Computed values

Within WC, CoAg2Cu5 [P3m1] (-1.5% uniaxial strain along [1-100]) is found to have a net spin moment of 0.2 Bohr magnetons per atom. Within GGA-PBEsol, orthorhombic Mn₃Fe₅ [Cmm2, no. 35] (under 12 GPa) is found to have a net spin moment of 1.5 Bohr magnetons per atom. Within GGA-PBEsol, cubic Be₄TiV [F4̄3m, no. 216] (+1.6% (110) biaxial strain) is found to have a net spin moment of 0.4 Bohr magnetons per atom. Within r²SCAN, monoclinic VTiNbO₆ [Cm, no. 8] (+1.5% (001) biaxial strain) is found to have a net spin moment of 0.2 Bohr magnetons per atom.